DFT results

At the DFT-PBEsol level, a (110) film of EuO (about 9 Å thick, with Y for the outermost Eu) shows a calculated band gap of 0.00 eV.